{"compound": "Ti4Ni2As3", "space_group": "Amm2", "method": "r2SCAN", "Ti 3d orbital occupancy per atom": 3.1, "centroid of the occupied Ti 3d PDOS (EF = 0) [eV]": -2.00, "Ni 3d orbital occupancy per atom": 8.9, "centroid of the occupied Ni 3d PDOS (EF = 0) [eV]": -2.31, "As 4s orbital occupancy per atom": 1.5, "centroid of the occupied As 4s PDOS (EF = 0) [eV]": -12.51}
{"compound": "Cs2NaLiTe2", "space_group": "Ibam", "method": "r²SCAN+rVV10 shifted to the HSE06 gap", "photon energy at which the direct absorption coefficient reaches 1 μm⁻¹ [eV]": 3.15, "calculated absorption onset energy minus bandgap [eV]": 0.13, "photon energy at which the direct absorption coefficient reaches 10 μm⁻¹ [eV]": 3.69, "coefficient of direct absorption for 589 nm light [per μm]": 0.00, "photovoltaic efficiency limit of a 0.5 μm film from direct optical transitions [%]": 3.0}
{"compound": "CaLaNpO6", "space_group": "P-31c", "method": "r2SCAN", "Np 5f orbital occupancy per atom": 3.5, "occupied Np 5f band centre relative to the VBM [eV]": -1.96, "O 2p orbital occupancy per atom": 4.6, "occupied O 2p band centre relative to the VBM [eV]": -1.89}
{"compound": "MgPo2", "space_group": "Pa-3", "method": "r²SCAN+rVV10", "formation enthalpy [eV/atom]": -0.49}
{"compound": "ZnGa12Al6", "space_group": "R-3", "method": "r2SCAN", "reflectivity at 450 nm [%]": 89, "reflectivity at 550 nm [%]": 89, "reflectivity at 633 nm [%]": 90, "reflectivity at 650 nm [%]": 90}
{"compound": "CmCO", "space_group": "C2/m", "method": "HSE06", "calculated VBM–CBM gap [eV]": 3.67}
{"compound": "Na2PmPuTe4", "space_group": "P2/m", "method": "r²SCAN+rVV10 shifted to the HSE06 gap", "n∞": 2.58, "high-frequency dielectric constant": 6.66, "refractive index n (λ = 589 nm)": 2.91, "birefringence in the long-wavelength limit": 0.221, "birefringence at 589 nm": 0.475, "photon energy at which the direct absorption coefficient reaches 1 μm⁻¹ [eV]": 1.94}
{"compound": "Mn4Te3Se", "space_group": "P-6m2", "method": "r2SCAN", "magnetization M [μB/atom]": 0.00}
{"compound": "LiCu3ZrSe4", "space_group": "P-43m", "method": "r2SCAN", "energy above the convex hull [meV per atom]": 29, "atomisation energy per atom [eV/atom]": 4.06, "D_calc [g/cm^3]": 5.12}
{"compound": "HgGaAlTe4", "space_group": "I-4", "method": "r²SCAN+rVV10", "Bader volume averaged over Hg sites [Å3]": 28.7, "Bader volume averaged over Ga sites [Å3]": 18.1, "Bader volume averaged over Al sites [Å3]": 8.6, "Bader volume averaged over Te sites [Å3]": 42.2}
{"compound": "Rb2MnVF6", "space_group": "Fm-3m", "method": "r²SCAN+U", "nearest-neighbour V–F distance [angstrom]": 2.10, "nearest-neighbour Mn–F distance [angstrom]": 2.12, "nearest-neighbour Rb–F distance [angstrom]": 2.98}
{"compound": "Lu5Ga3O", "space_group": "I4/mcm", "method": "r2SCAN", "Lu 5d orbital occupancy per atom": 1.8, "centroid of the occupied Lu 5d PDOS (EF = 0) [eV]": -2.66, "Lu 4f orbital occupancy per atom": 14, "centroid of the occupied Lu 4f PDOS (EF = 0) [eV]": -5.26, "Ga 4s orbital occupancy per atom": 1.1, "centroid of the occupied Ga 4s PDOS (EF = 0) [eV]": -6.50}
{"compound": "Sc2Rh4GaAl", "space_group": "P4/mmm", "method": "r2SCAN", "Bader volume averaged over Sc sites [Å3]": 9.2, "Bader volume averaged over Rh sites [Å3]": 19.9, "Bader volume averaged over Ga sites [Å3]": 12.9, "Bader volume averaged over Al sites [Å3]": 7.2}
{"compound": "Ba2Pb(OH)6", "space_group": "R-3", "method": "r²SCAN+rVV10", "calculated direct gap Eg^dir [eV]": 3.73, "calculated E_gap with SO coupling [eV]": 2.97}
{"compound": "C14H14O2S2", "space_group": "P-1", "method": "r²SCAN+rVV10", "bulk-to-shear modulus ratio": 2.60, "longitudinal acoustic velocity [km/s]": 3.56, "shear wave velocity [km/s]": 1.80, "mean sound speed [km/s]": 2.01, "Debye temperature [K]": 281, "κ_min [W m⁻¹ K⁻¹]": 0.88}
{"compound": "ScZrZn", "space_group": "I4mm", "method": "r2SCAN", "imaginary part of the dielectric constant due to interband transitions at 3 eV": 12, "imaginary part of the dielectric constant due to interband transitions at 5 eV": 5.9}
{"compound": "C24H36N2NiO8", "space_group": "P1", "method": "r²SCAN+rVV10", "effective mass of holes at 6° to the ac-plane normal [m0]": 18}
{"compound": "Ti2FeCoPt2Al2", "space_group": "P-4m2", "method": "r²SCAN + spin-orbit coupling", "magnetic anisotropy constant K [MJ/m³]": 0.94, "magnetocrystalline anisotropy energy [meV per magnetic atom]": 0.33}
{"compound": "Ba2MnS3", "space_group": "Pnma", "method": "r2SCAN", "avg. spin mag. moment per Mn (own + induced) [Bohr magnetons]": 4.92}
{"compound": "Fe2Pd3Pt2", "space_group": "Cmmm", "method": "r2SCAN", "ρλ along the worst axis [×10⁻¹⁶ Ω m²]": 75.4}
{"compound": "Sc2NiAl3", "space_group": "P63/mmc", "method": "r2SCAN", "imaginary part of the dielectric constant due to interband transitions at 0.5 eV": 74, "imaginary part of the dielectric constant due to interband transitions at 0.75 eV": 47, "imaginary part of the dielectric constant due to interband transitions at 1 eV": 30, "imaginary part of the dielectric constant due to interband transitions at 1.25 eV": 24, "imaginary part of the dielectric constant due to interband transitions at 1.5 eV": 23, "imaginary part of the dielectric constant due to interband transitions at 2 eV": 22}
{"compound": "TlCaMnBr5", "space_group": "C2/c", "method": "HSE06", "largest absolute integrated magnetization in any Mn atomic sphere [Bohr magnetons]": 4.44}
{"compound": "Li5GaS4", "space_group": "P2_1/m", "method": "r2SCAN", "bulk-to-shear modulus ratio": 2.15, "longitudinal acoustic velocity [km/s]": 5.00, "shear wave velocity [km/s]": 2.68, "mean sound speed [km/s]": 2.99, "Debye temperature [K]": 348, "κ_min [W m⁻¹ K⁻¹]": 0.88}
{"compound": "Mn2PdO6", "space_group": "P-31m", "method": "r²SCAN+U+rVV10", "first-order pressure coefficient of the electronic gap [meV/GPa]": -25.1, "calculated slope of Eg versus the natural logarithm of volume [eV]": 1.07, "calculated direct band gap deformation potential ∂Eg,dir/∂ln V [eV]": 1.31, "volume scaling exponent of the magnetic moment": 0.10, "bulk modulus (K) [GPa]": 42.9}